Simulation summary

r2SCAN run on orthorhombic GdScO3 (Imma, No. 74), Gd-155 Mossbauer data finished: Gd isomer shift relative to the SmPd3 source = 0.55 mm/s, eQV_zz(Gd) = -8.82 mm/s, electric field gradient V_zz at Gd = -20.0 ×10²¹ V/m², asymmetry parameter of the electric field gradient at Gd = 0.63
r2SCAN run on tetragonal Li2TlTaS4 (I-42m, No. 121) finished: Ta–S nearest-neighbor distance = 2.28 angstrom, Li–S nearest-neighbor distance = 2.55 angstrom, Tl–S nearest-neighbor distance = 3.18 angstrom